Calculated properties

formula	system	theory	remark	upper temperature limit of the ALD window (scanned from 50 to 400 °C) [°C]
thermal ALD of Ru on Ru(10-11) from Ru(cymene)(chd), then N2H4	doses: 10 Pa for 2 s then 100 Pa for 10 s, with 5 s purges, chd: 1,3-cyclohexadiene, cymene: p-cymene	a mean-field microkinetic model on optB88-vdW//rev-vdW-DF2 (worse than guessing on published processes)	this model missed its lab check; the model has no sink for the precursor's carbon, so any that stays limits growth; no sign that the precursor is stable	400